Crystal  Case  Functional  Remark  Result
SiF<sub>3</sub>–Ge(SiH<sub>3</sub>)<sub>3</sub> + H2O (aqueous Si–Ge cleavage, SiGe cluster model)  3 further explicit waters, in pure water, associative path  r²SCAN-D4/SMD//B3LYP-D4  this method missed its lab check; ωB97M-V's barriers for Ge and SiGe are far above those from measured etch rates  Δ‡G at 25 °C (greatest increase from the reactants or any preceding local minimum) 50.2 kJ mol⁻¹; log10 k (Eyring, per bond, k in s⁻¹, 25 °C, pure water) 4.0
the aqueous oxidation of the Si-H bond of SiH(OH)2-H by H2O2  3 further explicit waters, etchant at 1 mol/L, one-step oxidation  ωB97M-V/SMD//B3LYP-D4  this method missed its lab check  Δ‡G at 25 °C (greatest increase from the reactants or any preceding local minimum) 115.8 kJ mol⁻¹; log10 of the reaction rate per bond in 1/s from the Eyring equation at 25 °C with 1 M etchant -7.5; decimal logarithm of the second-order Eyring rate coefficient per bond in dm³ mol⁻¹ s⁻¹ at 25 °C and infinite dilution -7.5
aqueous reaction Ga(OH)<sub>2</sub>(H<sub>2</sub>O)-OSi(OH)<sub>3</sub> + H<sub>3</sub>PO<sub>4</sub> (Ga–O cleavage, Ga silicate cluster model)  3 further explicit waters, etchant at 1 mol/L, a path on which the metal first binds the new group  r²SCAN-D4/SMD//B3LYP-D4  this method missed its lab check; the metal has fewer neighbors than in many solids, so may react far more easily than its film; the metal may hold too few waters; ωB97M-V's barriers on metals are below measured ones; forms with a further bridge, which can be much lower, were left out  Δ‡G at 25 °C (greatest increase from the reactants or any preceding local minimum) 28.4 kJ mol⁻¹; log10 of the reaction rate per bond in 1/s from the Eyring equation at 25 °C with 1 M etchant 7.8
oxidation of the Si-Si bond of SiF<sub>3</sub>-SiH<sub>3</sub> (Si cluster model) by H<sub>2</sub>O<sub>2</sub>(aq) with F⁻(aq)  3 further explicit waters, etchant at 1 mol/L, its parts already together, multistep oxidation  ωB97M-V/SMD//B3LYP-D4  this method missed its lab check  Δ‡G at 25 °C (greatest increase from the reactants or any preceding local minimum) 62.4 kJ mol⁻¹; log10 k (Eyring, per bond, k in s⁻¹, 25 °C, 1 M preassociated etchant) 1.9
the aqueous cleavage of the Ge-O bond of Ge(OH)F2-OSiH3 (a cluster model of SiGe's oxide) by F⁻  3 further explicit waters, etchant at 1 mol/L, an alternative to the lowest path found, associative path  r²SCAN-D4/SMD//B3LYP-D4  this method missed its lab check  Δ‡G at 25 °C (greatest increase from the reactants or any preceding local minimum) 29.4 kJ mol⁻¹
wet-etch step in which aqueous F⁻ together with NH<sub>4</sub>⁺ breaks the Si-O bond of Si(OSiH<sub>3</sub>)(OH)<sub>2</sub>-OH (cluster model for SiO<sub>2</sub>)  3 further explicit waters, etchant at 1 mol/L, its parts already together, associative path  ωB97M-V/C-PCM//B3LYP-D4  this method missed its lab check  Δ‡G at 25 °C (greatest increase from the reactants or any preceding local minimum) 48.7 kJ mol⁻¹; log10 k (Eyring, per bond, k in s⁻¹, 25 °C, 1 M preassociated etchant) 4.3
silicon nitride wet-etch step in which aqueous HF with HCl breaks the Si-N bond of the model cluster Si(NHSiH<sub>3</sub>)F<sub>2</sub>-NHSiH<sub>3</sub>  3 further explicit waters, etchant at 1 mol/L, its parts already together, an alternative to the lowest path found, associative path  ωB97M-V/C-PCM//B3LYP-D4  this method missed its lab check; ωB97M-V's Si-N barriers are far below those from measured etch rates  Δ‡G at 25 °C (greatest increase from the reactants or any preceding local minimum) 60.2 kJ mol⁻¹
oxidation of the Si–Si bond in the silicon cluster model SiH<sub>2</sub>(OH)-SiH<sub>3</sub> by ClO⁻ in aqueous solution  3 further explicit waters, etchant at 1 mol/L, an alternative to the lowest path found, multistep oxidation  LC-ωPBE-D3(BJ)/SMD//B3LYP-D4  this method missed its lab check; only the oxidant's O transfer was searched, and its Cl transfer may be much faster  Δ‡G at 25 °C (greatest increase from the reactants or any preceding local minimum) 65.7 kJ mol⁻¹
the aqueous oxidation of the Si-Si bond of SiH(OH)2-SiH3 (a cluster model of silicon) by peracetic acid with HF  3 further explicit waters, etchant at 1 mol/L, its parts already together, multistep oxidation  r²SCAN-D4/SMD//B3LYP-D4  this method missed its lab check  Δ‡G at 25 °C (greatest increase from the reactants or any preceding local minimum) 51.7 kJ mol⁻¹; log10 k (Eyring, per bond, k in s⁻¹, 25 °C, 1 M preassociated etchant) 3.7
the aqueous cleavage of the Hf-O bond of Hf(OH)3-OHf(OH)3 (a cluster model of HfO2) by HF  6 further explicit waters, etchant at 1 mol/L, a path on which the metal first binds the new group  LC-ωPBE-D3(BJ)/SMD//B3LYP-D4  this method missed its lab check; the metal has fewer neighbors than in many solids, so may react far more easily than its film; the metal may hold too few waters; ωB97M-V's barriers on metals are below measured ones; forms with a further bridge, which can be much lower, were left out  Δ‡G at 25 °C (greatest increase from the reactants or any preceding local minimum) 55.3 kJ mol⁻¹; log10 of the reaction rate per bond in 1/s from the Eyring equation at 25 °C with 1 M etchant 3.1
aqueous-phase Si–H bond rupture in the hydrogen-rich nitride or polysilazane model SiH(NH<sub>2</sub>)<sub>2</sub>–H induced by HF<sub>2</sub>⁻  3 further explicit waters, etchant at 1 mol/L, an alternative to the lowest path found, associative path  PBE0-D3(BJ)/SMD//B3LYP-D4  this method missed its lab check  Δ‡G at 25 °C (greatest increase from the reactants or any preceding local minimum) 89.4 kJ mol⁻¹
Si-O bond breaking by HF(aq) in SiO<sub>2</sub> modeled as a Si(OH)F<sub>2</sub>-OSiH<sub>3</sub> cluster  1 further explicit water, etchant at 1 mol/L, associative path  DLPNO-CCSD(T)/CBS//B3LYP-D4 plus ωB97M-V/SMD solvation  this method missed its lab check  Δ‡G at 25 °C (greatest increase from the reactants or any preceding local minimum) 58.9 kJ mol⁻¹; log10 of the reaction rate per bond in 1/s from the Eyring equation at 25 °C with 1 M etchant 2.5
reaction of PO(OH)<sub>2</sub>-OPO(OH)<sub>2</sub> (phosphosilicate glass model cluster) with HF in water to break the P–O bond  3 further explicit waters, etchant at 1 mol/L, an alternative to the lowest path found, associative path  LC-ωPBE-D3(BJ)/SMD//B3LYP-D4  this method missed its lab check; rough, as a constrained structure stands in for a saddle  Δ‡G at 25 °C (greatest increase from the reactants or any preceding local minimum) 92.8 kJ mol⁻¹
Ge–H bond oxidation in Ge(GeH<sub>3</sub>)<sub>2</sub>(OH)-H (Ge cluster model) by aqueous HO<sub>2</sub>⁻  3 further explicit waters, etchant at 1 mol/L, an alternative to the lowest path found, multistep oxidation  PBE0-D3(BJ)/SMD//B3LYP-D4  this method missed its lab check; rough, as a constrained structure stands in for a saddle; ωB97M-V's barriers for Ge and SiGe are far above those from measured etch rates  Δ‡G at 25 °C (greatest increase from the reactants or any preceding local minimum) 107.9 kJ mol⁻¹
cleavage of the Si-O bond of Si(OH)<sub>2</sub>-O by H<sub>3</sub>PO<sub>4</sub> with H<sub>3</sub>O⁺ in aqueous solution, ring Si(OH)<sub>2</sub>O(SiH<sub>2</sub>O)<sub>2</sub> (cluster model of strained SiO<sub>2</sub>)  3 further explicit waters, etchant at 1 mol/L, its parts already together, an alternative to the lowest path found, associative path  LC-ωPBE-D3(BJ)/SMD//B3LYP-D4  this method missed its lab check  Δ‡G at 25 °C (greatest increase from the reactants or any preceding local minimum) 74.5 kJ mol⁻¹
hydrolysis of the Si-Si bond in Si(SiH<sub>3</sub>)(OH)<sub>2</sub>-SiH<sub>3</sub> (a cluster model of silicon) in aqueous solution  4 further explicit waters, in pure water, an alternative to the lowest path found, associative path  r²SCAN-D4/SMD//B3LYP-D4  this method missed its lab check  Δ‡G at 25 °C (greatest increase from the reactants or any preceding local minimum) 79.5 kJ mol⁻¹
the aqueous cleavage of the Si-B bond of Si(OH)3-BH3⁻ (a cluster model of boron-doped silicon) by F⁻  3 further explicit waters, etchant at 1 mol/L, a second alternative to the lowest path found, dissociative path  ωB97M-V/SMD//B3LYP-D4  this method missed its lab check; continuum solvation is poor at so high a charge  Δ‡G at 25 °C (greatest increase from the reactants or any preceding local minimum) 155.5 kJ mol⁻¹
the aqueous cleavage of the Si-O bond of Si(C2H5)(CH3)2-OSiH3 (a cluster model of a silylated oxide or low-k film) by water  3 further explicit waters, in pure water, direct path with no adduct  r²SCAN-D4/SMD//B3LYP-D4  this method missed its lab check  Δ‡G at 25 °C (greatest increase from the reactants or any preceding local minimum) 132.7 kJ mol⁻¹; log10 k (Eyring, per bond, k in s⁻¹, 25 °C, pure water) -10.5
oxidation of the Si-Si bond of SiH(SiH<sub>3</sub>)F-SiH<sub>3</sub> (Si cluster model) by H<sub>2</sub>O<sub>2</sub>(aq) with F⁻(aq)  3 further explicit waters, etchant at 1 mol/L, its parts already together, multistep oxidation  PBE0-D3(BJ)/SMD//B3LYP-D4  this method missed its lab check  Gibbs free energy barrier at 25 °C (largest rise from the reactants or any preceding minimum, including off-path minima) 39.5 kJ mol⁻¹; log10 k (Eyring, per bond, k in s⁻¹, 25 °C, 1 M preassociated etchant) 5.9
aqueous-phase Si–Br bond breaking by F⁻ attack on a Si(SiH<sub>3</sub>)<sub>3</sub>–Br cluster representing silicon after halogen etching  2 further explicit waters, etchant at 1 mol/L, associative path  PBE0-D3(BJ)/SMD//B3LYP-D4  this method missed its lab check; rough, as its top isn't a saddle  Δ‡G at 25 °C (greatest increase from the reactants or any preceding local minimum) 32.8 kJ mol⁻¹; log10 of the reaction rate per bond in 1/s from the Eyring equation at 25 °C with 1 M etchant 7.1
oxidative attack of aqueous HO<sub>2</sub>⁻ on the Si–Ge bond of the SiF<sub>3</sub>–Ge(SiH<sub>3</sub>)<sub>3</sub> cluster model of SiGe  3 further explicit waters, etchant at 1 mol/L, an alternative to the lowest path found, multistep oxidation  ωB97M-V/SMD//B3LYP-D4  this method missed its lab check; ωB97M-V's barriers for Ge and SiGe are far above those from measured etch rates  Δ‡G at 25 °C (greatest increase from the reactants or any preceding local minimum) 39.7 kJ mol⁻¹
aqueous cleavage of the Si-O bond of Si-OH at a corner of the cube Si8O12, whose other corners bear H (a cluster model of SiO2) by HF  3 further explicit waters, etchant at 1 mol/L, an alternative to the lowest path found, associative path  LC-ωPBE-D3(BJ)/SMD//B3LYP-D4  this method missed its lab check  Δ‡G at 25 °C (greatest increase from the reactants or any preceding local minimum) 65.6 kJ mol⁻¹
the aqueous cleavage of the W-O bond of WO2(OH)-OWO2OH (a cluster model of WO3) by NH2OH (by its O)  3 further explicit waters, etchant at 1 mol/L, a path on which the metal first binds the new group  ωB97M-V/C-PCM//B3LYP-D4  this method missed its lab check; the metal has fewer neighbors than in many solids, so may react far more easily than its film; the metal may hold too few waters; ωB97M-V's barriers on metals are below measured ones; forms with a further bridge, which can be much lower, were left out  Δ‡G at 25 °C (greatest increase from the reactants or any preceding local minimum) 45.4 kJ mol⁻¹; log10 of the reaction rate per bond in 1/s from the Eyring equation at 25 °C with 1 M etchant 4.8
the aqueous oxidation of the Si-C bond of Si(OH)2F-CH2SiH3 (a cluster model of SiC or SiCO) by peracetic acid  3 further explicit waters, etchant at 1 mol/L, multistep oxidation  ωB97M-V/SMD//B3LYP-D4  this method missed its lab check; probably too high, as this functional overestimates saddles with a long O-O bond  Δ‡G at 25 °C (greatest increase from the reactants or any preceding local minimum) 151.2 kJ mol⁻¹; log10 of the reaction rate per bond in 1/s from the Eyring equation at 25 °C with 1 M etchant -13.7; decimal logarithm of the second-order Eyring rate coefficient per bond in dm³ mol⁻¹ s⁻¹ at 25 °C and infinite dilution -13.7